Relaxed structures from a DFT study of Fe on Ta's site in TaC (Fm-3m)

They can include metastable forms and reference structures, such as a clean host or a free molecule. Learned potentials proposed many of the starting structures, and made any amorphous part.

A periodic cell (C64FeTa63, net moment 2.7 μB), relaxed in PBEsol:
128
Lattice="0 8.8778 8.8778 8.8778 0 8.8778 8.8778 8.8778 0" pbc="T T T"
Fe 0.201 0.194 0.193
Ta 2.187 0.002 2.188
C 2.217 2.22 2.218
Ta 4.435 2.218 2.216
C 4.435 4.439 2.216
C 6.657 6.66 2.214
C 8.866 8.87 2.224
C 4.435 2.218 4.437
C 2.215 4.439 4.437
Ta 4.436 4.44 4.438
C 6.657 4.439 4.437
Ta 8.874 4.445 4.443
C 4.435 6.661 4.437
Ta 6.658 6.662 4.437
C 8.875 6.661 4.429
Ta 11.09 6.66 4.436
Ta 4.442 8.878 4.443
C 6.658 8.879 4.429
C 11.094 8.879 4.429
Ta 6.657 11.094 4.436
C 8.875 11.098 4.429
Ta 11.092 11.096 4.437
Ta 4.449 0 4.451
Ta 8.869 8.873 4.456
C 6.656 2.216 6.658
C 4.435 4.439 6.659
Ta 6.658 4.439 6.66
C 8.875 4.431 6.659
Ta 11.09 4.438 6.658
C 2.213 6.66 6.658
Ta 4.435 6.662 6.66
C 6.654 6.658 6.656
Ta 8.874 6.66 6.658
C 11.094 6.657 6.655
Ta 13.311 6.661 6.659
C 4.428 8.879 6.659
Ta 6.657 8.877 6.658
C 8.877 8.881 6.655
Ta 11.097 8.878 6.66
C 13.316 8.878 6.662
Ta 15.554 8.876 6.679
Ta 4.435 11.094 6.659
C 6.654 11.097 6.655
Ta 8.874 11.1 6.659
C 11.093 11.097 6.657
Ta 13.313 11.095 6.658
Ta 6.658 13.315 6.659
C 8.874 13.32 6.662
Ta 11.091 13.317 6.658
C 8.866 2.226 8.868
Ta 11.064 2.19 8.878
Ta 4.442 4.445 8.876
C 6.658 4.431 8.877
C 11.094 4.431 8.877
Ta 8.869 4.458 8.871
Ta 13.327 4.453 8.876
C 4.428 6.661 8.877
Ta 6.657 6.66 8.875
C 8.877 6.658 8.879
Ta 11.097 6.662 8.876
C 13.316 6.664 8.876
Ta 15.554 6.681 8.874
C 2.227 8.87 8.868
Ta 4.454 8.873 8.871
C 6.654 8.881 8.879
Ta 8.866 8.87 8.868
C 11.079 8.882 8.88
Ta 13.282 8.871 8.869
C 15.56 8.873 8.871
C 4.428 11.099 8.877
Ta 6.658 11.101 8.876
C 8.878 11.084 8.88
Ta 11.098 11.101 8.876
C 13.32 11.093 8.877
Ta 15.549 11.064 8.875
C 6.66 13.32 8.876
Ta 8.867 13.287 8.869
C 11.089 13.324 8.877
C 8.87 15.565 8.871
Ta 11.061 15.554 8.875
Ta 8.877 2.19 11.065
Ta 6.657 4.438 11.092
C 8.875 4.431 11.096
Ta 11.092 4.439 11.094
Ta 4.435 6.661 11.092
C 6.654 6.657 11.095
Ta 8.874 6.661 11.098
C 11.093 6.658 11.095
Ta 13.313 6.66 11.093
C 4.428 8.879 11.096
Ta 6.658 8.878 11.098
C 8.878 8.882 11.082
Ta 11.098 8.879 11.1
C 13.32 8.879 11.091
Ta 15.549 8.877 11.062
C 6.655 11.097 11.095
Ta 8.874 11.101 11.099
C 11.091 11.095 11.093
Ta 13.311 11.097 11.095
C 15.536 11.094 11.092
Ta 6.657 13.317 11.093
C 8.875 13.324 11.091
Ta 11.094 13.314 11.095
C 13.313 13.317 11.094
C 11.09 15.539 11.092
Ta 8.873 15.555 11.063
Ta 8.875 4.452 13.328
Ta 6.658 6.661 13.313
C 8.874 6.664 13.318
Ta 11.091 6.66 13.314
C 6.66 8.878 13.318
Ta 8.867 8.871 13.285
C 11.089 8.879 13.322
Ta 6.657 11.095 13.315
C 8.875 11.093 13.322
Ta 11.094 11.097 13.313
C 13.313 11.096 13.315
C 11.092 13.317 13.315
Ta 13.314 13.318 13.315
C 15.535 13.317 13.315
C 13.313 15.538 13.315
C 11.09 11.094 15.537
C 13.313 13.317 15.536
C 15.533 15.537 15.535
C 8.869 8.873 15.563
Ta 11.061 8.877 15.552
Ta 8.873 11.065 15.553
Ta 17.75 15.559 15.557

A periodic cell (C64FeTa63, net moment 2.9 μB), relaxed in PBEsol:
128
Lattice="0 8.8778 8.8778 8.8778 0 8.8778 8.8778 8.8778 0" pbc="T T T"
Fe 0.001 0.001 0.001
Ta 2.197 2.197 0
Ta 4.439 4.439 0.001
Ta 6.681 6.681 0.001
Ta 2.197 0 2.197
Ta 0 2.197 2.197
C 2.217 2.217 2.217
C 4.439 4.439 2.219
C 6.662 6.662 2.217
Ta 8.878 6.682 2.197
Ta 6.682 8.878 2.197
C 8.878 8.878 2.21
Ta 4.439 0.001 4.439
C 4.439 2.219 4.439
Ta 0.001 4.439 4.439
C 2.219 4.439 4.439
Ta 4.439 4.439 4.439
C 6.66 4.439 4.439
Ta 8.878 4.439 4.439
C 4.439 6.66 4.439
Ta 6.661 6.661 4.439
C 8.878 6.661 4.433
Ta 11.096 6.661 4.439
Ta 4.439 8.878 4.439
C 6.661 8.878 4.433
C 11.095 8.878 4.433
Ta 6.661 11.096 4.439
C 8.878 11.095 4.433
Ta 11.096 11.096 4.439
Ta 8.878 8.878 4.472
Ta 6.681 0.001 6.681
C 6.662 2.217 6.662
Ta 8.878 2.197 6.682
C 4.439 4.439 6.66
Ta 6.661 4.439 6.661
C 8.878 4.433 6.661
Ta 11.096 4.439 6.661
Ta 0.001 6.681 6.681
C 2.217 6.662 6.662
Ta 4.439 6.661 6.661
C 6.658 6.658 6.658
Ta 8.878 6.657 6.657
C 11.099 6.658 6.658
Ta 13.318 6.661 6.661
Ta 2.197 8.878 6.682
C 4.433 8.878 6.661
Ta 6.657 8.878 6.657
C 8.878 8.878 6.665
Ta 11.1 8.878 6.657
C 13.323 8.878 6.661
Ta 4.439 11.096 6.661
C 6.658 11.099 6.658
Ta 8.878 11.1 6.657
C 11.099 11.099 6.658
Ta 13.318 11.096 6.661
Ta 6.661 13.318 6.661
C 8.878 13.323 6.661
Ta 11.096 13.318 6.661
Ta 6.682 2.197 8.878
C 8.878 2.21 8.878
Ta 4.439 4.439 8.878
C 6.661 4.433 8.878
C 11.095 4.433 8.878
Ta 8.878 4.472 8.878
Ta 2.197 6.682 8.878
C 4.433 6.661 8.878
Ta 6.657 6.657 8.878
C 8.878 6.665 8.878
Ta 11.1 6.657 8.878
C 13.323 6.661 8.878
C 2.21 8.878 8.878
Ta 4.472 8.878 8.878
C 6.665 8.878 8.878
Ta 8.878 8.878 8.878
C 11.092 8.878 8.878
Ta 13.284 8.878 8.878
C 15.547 8.878 8.878
C 4.433 11.095 8.878
Ta 6.657 11.1 8.878
C 8.878 11.092 8.878
Ta 11.1 11.1 8.878
C 13.323 11.095 8.878
C 6.661 13.323 8.878
Ta 8.878 13.284 8.878
C 11.095 13.323 8.878
C 8.878 15.547 8.878
Ta 6.661 4.439 11.096
C 8.878 4.433 11.095
Ta 11.096 4.439 11.096
Ta 4.439 6.661 11.096
C 6.658 6.658 11.099
Ta 8.878 6.657 11.1
C 11.099 6.658 11.099
Ta 13.318 6.661 11.096
C 4.433 8.878 11.095
Ta 6.657 8.878 11.1
C 8.878 8.878 11.092
Ta 11.1 8.878 11.1
C 13.323 8.878 11.095
Ta 4.439 11.096 11.096
C 6.658 11.099 11.099
Ta 8.878 11.1 11.1
C 11.099 11.099 11.099
Ta 13.318 11.096 11.096
C 15.539 11.095 11.095
Ta 6.661 13.318 11.096
C 8.878 13.323 11.095
Ta 11.096 13.318 11.096
C 13.317 13.317 11.097
C 11.095 15.539 11.095
Ta 6.661 6.661 13.318
C 8.878 6.661 13.323
Ta 11.096 6.661 13.318
C 6.661 8.878 13.323
Ta 8.878 8.878 13.284
C 11.095 8.878 13.323
Ta 6.661 11.096 13.318
C 8.878 11.095 13.323
Ta 11.096 11.096 13.318
C 13.317 11.097 13.317
C 11.097 13.317 13.317
Ta 13.317 13.317 13.317
C 15.538 13.317 13.317
C 13.317 15.538 13.317
C 8.878 8.878 15.547
C 11.095 11.095 15.539
C 13.317 13.317 15.538
C 15.539 15.539 15.539

A periodic cell (C64FeTa63, net moment 3.8 μB), relaxed in r2SCAN:
128
Lattice="0 8.9235 8.9235 8.9235 0 8.9235 8.9235 8.9235 0" pbc="T T T"
Fe 0 0 0
Ta 2.207 2.207 0
Ta 4.462 4.462 0
Ta 6.717 6.717 0
Ta 2.207 0 2.207
Ta 0 2.207 2.207
C 2.229 2.229 2.229
C 4.462 4.462 2.23
C 6.694 6.694 2.229
Ta 8.923 6.717 2.207
Ta 6.717 8.923 2.207
C 8.923 8.923 2.239
Ta 4.462 0 4.462
C 4.462 2.23 4.462
Ta 0 4.462 4.462
C 2.23 4.462 4.462
Ta 4.462 4.462 4.462
C 6.694 4.462 4.462
Ta 8.923 4.462 4.462
C 4.462 6.694 4.462
Ta 6.694 6.694 4.462
C 8.923 6.695 4.457
Ta 11.153 6.694 4.462
Ta 4.462 8.923 4.462
C 6.695 8.923 4.457
Ta 8.923 8.923 4.495
C 11.152 8.923 4.457
Ta 6.694 11.153 4.462
C 8.923 11.152 4.457
Ta 11.153 11.153 4.462
Ta 6.717 0 6.717
C 6.694 2.229 6.694
Ta 8.923 2.207 6.717
C 4.462 4.462 6.694
Ta 6.694 4.462 6.694
C 8.923 4.457 6.695
Ta 11.153 4.462 6.694
Ta 0 6.717 6.717
C 2.229 6.694 6.694
Ta 4.462 6.694 6.694
C 6.692 6.692 6.692
Ta 8.923 6.693 6.693
C 11.155 6.692 6.692
Ta 13.385 6.694 6.694
Ta 2.207 8.923 6.717
C 4.457 8.923 6.695
Ta 6.693 8.923 6.693
C 8.923 8.923 6.701
Ta 11.154 8.923 6.693
C 13.39 8.923 6.695
Ta 4.462 11.153 6.694
C 6.692 11.155 6.692
Ta 8.923 11.154 6.693
C 11.155 11.155 6.692
Ta 13.385 11.153 6.694
Ta 6.694 13.385 6.694
C 8.923 13.39 6.695
Ta 11.153 13.385 6.694
Ta 6.717 2.207 8.923
C 8.923 2.239 8.923
Ta 4.462 4.462 8.923
C 6.695 4.457 8.923
Ta 8.923 4.495 8.923
C 11.152 4.457 8.923
Ta 2.207 6.717 8.923
C 4.457 6.695 8.923
Ta 6.693 6.693 8.923
C 8.923 6.701 8.923
Ta 11.154 6.693 8.923
C 13.39 6.695 8.923
C 2.239 8.923 8.923
Ta 4.495 8.923 8.923
C 6.701 8.923 8.923
Ta 8.923 8.923 8.923
C 11.146 8.923 8.923
Ta 13.352 8.923 8.923
C 15.607 8.923 8.923
C 8.923 11.146 8.923
C 4.457 11.152 8.923
Ta 6.693 11.154 8.923
Ta 11.154 11.154 8.923
C 13.39 11.152 8.923
C 6.695 13.39 8.923
Ta 8.923 13.352 8.923
C 11.152 13.39 8.923
C 8.923 15.607 8.923
C 8.923 8.923 11.146
Ta 6.694 4.462 11.153
C 8.923 4.457 11.152
Ta 11.153 4.462 11.153
Ta 4.462 6.694 11.153
C 6.692 6.692 11.155
Ta 8.923 6.693 11.154
C 11.155 6.692 11.155
Ta 13.385 6.694 11.153
C 4.457 8.923 11.152
Ta 6.693 8.923 11.154
Ta 11.154 8.923 11.154
C 13.39 8.923 11.152
Ta 4.462 11.153 11.153
C 6.692 11.155 11.155
Ta 8.923 11.154 11.154
C 11.155 11.155 11.155
Ta 13.385 11.153 11.153
C 15.618 11.153 11.153
Ta 6.694 13.385 11.153
C 8.923 13.39 11.152
Ta 11.153 13.385 11.153
C 13.385 13.385 11.153
C 11.153 15.618 11.153
Ta 6.694 6.694 13.385
C 8.923 6.695 13.39
Ta 11.153 6.694 13.385
C 6.695 8.923 13.39
Ta 8.923 8.923 13.352
C 11.152 8.923 13.39
Ta 6.694 11.153 13.385
C 8.923 11.152 13.39
Ta 11.153 11.153 13.385
C 13.385 11.153 13.385
C 11.153 13.385 13.385
Ta 13.385 13.385 13.385
C 15.617 13.385 13.385
C 13.385 15.617 13.385
C 8.923 8.923 15.607
C 11.153 11.153 15.618
C 13.385 13.385 15.617
C 15.618 15.618 15.618

A periodic cell (C64FeTa63, net moment 3.3 μB), relaxed in RPBE:
128
Lattice="0 8.9907 8.9907 8.9907 0 8.9907 8.9907 8.9907 0" pbc="T T T"
Fe 0 0 0
Ta 2.222 2.222 0
Ta 4.495 4.495 0
Ta 6.768 6.768 0
Ta 2.222 0 2.222
Ta 0 2.222 2.222
C 2.245 2.245 2.245
C 4.495 4.495 2.247
C 6.745 6.745 2.245
Ta 8.991 6.768 2.222
Ta 6.768 8.991 2.222
C 8.991 8.991 2.254
Ta 4.495 0 4.495
C 4.495 2.247 4.495
Ta 0 4.495 4.495
C 2.247 4.495 4.495
Ta 4.495 4.495 4.495
C 6.744 4.495 4.495
Ta 8.991 4.495 4.495
C 4.495 6.744 4.495
Ta 6.745 6.745 4.495
C 8.991 6.745 4.49
Ta 11.237 6.745 4.495
Ta 4.495 8.991 4.495
C 6.745 8.991 4.49
Ta 8.991 8.991 4.532
C 11.236 8.991 4.49
Ta 6.745 11.237 4.495
C 8.991 11.236 4.49
Ta 11.237 11.237 4.495
C 6.745 2.245 6.745
C 4.495 4.495 6.744
Ta 6.745 4.495 6.745
C 8.991 4.49 6.745
Ta 11.237 4.495 6.745
C 2.245 6.745 6.745
Ta 4.495 6.745 6.745
C 6.742 6.742 6.742
Ta 8.991 6.742 6.742
C 11.239 6.742 6.742
Ta 13.486 6.745 6.745
C 4.49 8.991 6.745
Ta 6.742 8.991 6.742
Ta 11.24 8.991 6.742
C 13.492 8.991 6.745
Ta 4.495 11.237 6.745
C 6.742 11.239 6.742
Ta 8.991 11.24 6.742
C 11.239 11.239 6.742
Ta 13.486 11.237 6.745
Ta 6.745 13.486 6.745
C 8.991 13.492 6.745
Ta 11.237 13.486 6.745
Ta 6.768 0 6.768
Ta 8.991 2.222 6.768
Ta 0 6.768 6.768
Ta 2.222 8.991 6.768
C 8.991 8.991 6.751
Ta 6.768 2.222 8.991
C 8.991 2.254 8.991
Ta 4.495 4.495 8.991
C 6.745 4.49 8.991
Ta 8.991 4.532 8.991
C 11.236 4.49 8.991
C 4.49 6.745 8.991
Ta 6.742 6.742 8.991
Ta 11.24 6.742 8.991
C 13.492 6.745 8.991
Ta 2.222 6.768 8.991
C 8.991 6.751 8.991
C 2.254 8.991 8.991
Ta 4.532 8.991 8.991
C 6.751 8.991 8.991
Ta 8.991 8.991 8.991
C 11.231 8.991 8.991
Ta 13.45 8.991 8.991
C 15.727 8.991 8.991
C 4.49 11.236 8.991
Ta 6.742 11.24 8.991
C 8.991 11.231 8.991
Ta 11.24 11.24 8.991
C 13.492 11.236 8.991
Ta 8.991 13.45 8.991
C 6.745 13.492 8.991
C 11.236 13.492 8.991
C 8.991 15.727 8.991
Ta 6.745 4.495 11.237
C 8.991 4.49 11.236
Ta 11.237 4.495 11.237
Ta 4.495 6.745 11.237
C 6.742 6.742 11.239
Ta 8.991 6.742 11.24
C 11.239 6.742 11.239
Ta 13.486 6.745 11.237
C 4.49 8.991 11.236
Ta 6.742 8.991 11.24
C 8.991 8.991 11.231
Ta 11.24 8.991 11.24
C 13.492 8.991 11.236
Ta 4.495 11.237 11.237
C 6.742 11.239 11.239
Ta 8.991 11.24 11.24
C 11.239 11.239 11.239
Ta 13.486 11.237 11.237
C 15.736 11.236 11.236
Ta 6.745 13.486 11.237
C 8.991 13.492 11.236
Ta 11.237 13.486 11.237
C 13.486 13.486 11.237
C 11.236 15.736 11.236
Ta 8.991 8.991 13.45
Ta 6.745 6.745 13.486
C 8.991 6.745 13.492
Ta 11.237 6.745 13.486
C 6.745 8.991 13.492
C 11.236 8.991 13.492
Ta 6.745 11.237 13.486
C 8.991 11.236 13.492
Ta 11.237 11.237 13.486
C 13.486 11.237 13.486
C 11.237 13.486 13.486
Ta 13.486 13.486 13.486
C 15.735 13.486 13.486
C 13.486 15.735 13.486
C 8.991 8.991 15.727
C 11.236 11.236 15.736
C 13.486 13.486 15.735
C 15.736 15.736 15.736
